1. silver neptunium titanium oxide (AgNpTiO<sub>6</sub>) (No. 163): DFT-r2SCAN hole effective mass in the ab plane 2.0 mₑ, c-axis hole effective mass 9.9 mₑ
2. IrSi3P3 (P1): DFT-r2SCAN m<sub>h</sub>* at 24° from [110] 0.14 mₑ, valence-band hole effective mass at an angle of 18° to c 0.47 mₑ, m<sub>h</sub>* at 20° from [1−10] 4.4 mₑ
3. RbGe2VCl8 (P-1): r2SCAN+U+rVV10 valence-band hole effective mass at an angle of 14° to the reciprocal axis a* 1.5 mₑ, effective mass of holes at 14° to the b-axis 2.5 mₑ
4. CsK2HgBr5 (Immm): r2SCAN+rVV10 a-axis hole effective mass 0.44 mₑ, m<sub>h</sub>* (∥ b) 1.9 mₑ
5. V<sub>2</sub>O<sub>3</sub>F (No. 38): r2SCAN+U c-axis hole effective mass 1.7 mₑ, m<sub>h</sub>* (∥ b) 2.2 mₑ, a-axis hole effective mass 15 mₑ
6. GdErO<sub>2</sub>Se (No. 156): DFT-r2SCAN hole effective mass in the ab plane 0.58 mₑ, c-axis hole effective mass 4.5 mₑ
7. Na<sub>5</sub>ClF<sub>4</sub> (No. 12): DFT-r2SCAN m<sub>h</sub>* (∥ b) 0.48 mₑ
8. InTa<sub>3</sub>(PO<sub>4</sub>)<sub>6</sub> (No. 7): DFT-r2SCAN hole effective mass m<sub>h</sub>* at 16° from the (001) normal 16 mₑ, m<sub>h</sub>* (∥ b) 20 mₑ, m<sub>h</sub>* (16° from a) 22 mₑ
9. CICl<sub>2</sub>F<sub>3</sub> (No. 64): r2SCAN+rVV10 m<sub>h</sub>* (∥ b) 0.71 mₑ, a-axis hole effective mass 1.2 mₑ
10. CsBiBrF3 (C2/m): DFT-r2SCAN valence-band hole effective mass at an angle of 4° to c 2.6 mₑ, m<sub>h</sub>* (∥ b) 3.6 mₑ, valence-band hole effective mass at an angle of 4° to the reciprocal axis a* 32 mₑ
11. thallium barium vanadium oxide (TlBaVO<sub>4</sub>) (No. 62): DFT-r2SCAN c-axis hole effective mass 1.1 mₑ, a-axis hole effective mass 2.0 mₑ, m<sub>h</sub>* (∥ b) 2.0 mₑ
12. La2WN4 (Fddd): DFT-r2SCAN m<sub>h</sub>* (∥ b) 1.2 mₑ, a-axis hole effective mass 1.8 mₑ, c-axis hole effective mass 2.1 mₑ